## Ru4SiV2Zn (space group P4/mmm), 1 + 1 superlattice
TM results
density of states within about 0.4 eV of the Fermi level: 0.260 states/eV per atom